Calculated properties

| formula | symmetry | case | functional | calculated band gap [eV] |
|---|---|---|---|---|
| Co2Cu3NiAl6 | Pm | - | OFR2 | 0.00 |
| SbP3Se6 | P2_1/m | - | HSE06+D3(BJ) | 0.65 |
| CsTl2NbSe4 | I-42m | on the lattice of CsTl2NbS4 | HSE06 | 2.71 |
| intermetallic Ag12Al5Ga | P-62m | - | HISS | 0.00 |
| NaAgTa2N4 | P1 | at 8 GPa | r2SCAN | 1.70 |
| titanium palladium germanide (TiPd6Ge6) | P6/mmm | - | HISS | 0.00 |
| cadmium hexafluorozirconate | P-31c | biaxial ε_∥ = -1.5%, (0001) plane | HSE06 | 8.08 |
| Nb2WSi3C6 | P3m1 | - | SCAN | 0.00 |